Computed values

ScB₃N₄ [#8] by r²SCAN -> Sc-site bond length averaged over the 4 nearest neighbours 2.113 Å
Ag2ScAlS2Te2 [C2] by HSE06 -> Sc-site bond length averaged over the 4 nearest neighbours 2.623 Å